First-principles data

clean AlN(10-10), ordered monolayer of the phosphonic acid C12H27O3P (R-PO(OH)2 → RPO3H* + H*, R = dodecyl, H* on a surface anion), coverage 4.32 molecules nm⁻², 2 per surface cell by rev-vdW-DF2 (remark: this kind of calculation missed its lab check; protons moved, so the layer isn't quite the equation's product; the molecules pull a cation off the surface, and may etch it) → monolayer thickness (from the uncoated surface's top atom to the molecules', not counting H) 15.0 Å
bare WC(0001), ending in W, ordered monolayer of the thiol C6H6S (R-SH → RS* + ½ H2, R = phenyl), coverage 3.42 molecules nm⁻², 1 per surface cell by rev-vdW-DF2 (remark: this kind of calculation missed its lab check; a ring has leant over, and binds through its carbons) → monolayer thickness (from the uncoated surface's top atom to the molecules', not counting H) 4.1 Å
clean Rh(111), ordered monolayer of the amine C10H6F17N (R-NH2 → RNH2*, R = 1H,1H,2H,2H-perfluorodecyl), coverage 2.68 molecules nm⁻², 1 per surface cell by rev-vdW-DF2 (remark: this kind of calculation missed its lab check) → monolayer thickness (from the uncoated surface's top atom to the molecules', not counting H) 11.5 Å
bare ZnO(10-10) in the wurtzite structure, ordered monolayer of the carboxylic acid C3H6O2 (R-COOH → RCOO* + H*, R = ethyl, H* on a surface anion), coverage 2.98 molecules nm⁻², 1 per surface cell by rev-vdW-DF2 (remark: this kind of calculation missed its lab check) → monolayer thickness (from the uncoated surface's top atom to the molecules', not counting H) 3.6 Å
clean Ir(111), ordered monolayer of the carboxylic acid C7H6O2 (R-COOH → RCOO* + ½ H2, R = phenyl), coverage 4.49 molecules nm⁻², 2 per surface cell by rev-vdW-DF2 (remark: this kind of calculation missed its lab check) → monolayer thickness (from the uncoated surface's top atom to the molecules', not counting H) 6.9 Å
clean Re(0001), ordered monolayer of the carboxylic acid C5H10O2 (R-COOH → RCOO* + ½ H2, R = butyl), coverage 3.81 molecules nm⁻², 1 per surface cell by rev-vdW-DF2 (remark: this kind of calculation missed its lab check) → monolayer thickness (from the uncoated surface's top atom to the molecules', not counting H) 5.2 Å
clean Pd(111), ordered monolayer of the thiol C6H6S (R-SH → RS* + ½ H2, R = phenyl), coverage 3.81 molecules nm⁻², 2 per surface cell by rev-vdW-DF2 (remark: this kind of calculation missed its lab check; r2SCAN+rVV10's magnetism here may be an artefact) → monolayer thickness (from the uncoated surface's top atom to the molecules', not counting H) 4.9 Å
adsorbate-free rutile-type TiO2(110), ordered monolayer of the carboxylic acid C12H24O2 (R-COOH → RCOO* + H*, R = undecyl, H* on a surface anion), coverage 2.61 molecules nm⁻², 1 per surface cell by rev-vdW-DF2 (remark: this kind of calculation missed its lab check; sensitive to the slab's thickness) → monolayer thickness (from the uncoated surface's top atom to the molecules', not counting H) 8.1 Å